First-principles data

| Crystal | Space group | System | Theory | Remark | Surface energy per unit area [J m⁻²] |
|---|---|---|---|---|---|
| zinc-blende FeN | F-43m | (110) surface, 10.3 Å film | SevenNet-0 (machine-learned potential) | - | 1.1 |
| ordered Sc0.5Al0.5N | P4/mmm | (110) facet, 4.3 Å thick | r²SCAN | doubtful: it includes the strain energy of another functional's geometry | 1.2 |
| C54 TiGe2 | - | (001) facet, 10.9 Å thick | MACE-MPA-0 (machine-learned potential) | - | 1.4 |
| Ti4CN3 | C2/m | (010) facet, 4.5 Å thick | DFT-LDA | - | 3.7 |